crystal; space group; system; method; remark; surface energy [J/m²]
Ga5P4Sb; Imm2; (100) surface, 8.0 Å film; PBE; -; 0.6
orthorhombic IrWO5(010) slab; Amm2; slab thickness = 5.9 Å; PBEsol; -; 1.0
α-PbO2; Pbcn; (100) surface, 10.1 Å film; PET-OMat-S+D3(BJ) (machine-learned potential); -; 1.3
rhombohedral PbSnSTe(11-20) slab; R3m; slab thickness = 8.8 Å; PW91; doubtful: it includes the strain energy of another functional's geometry; 0.2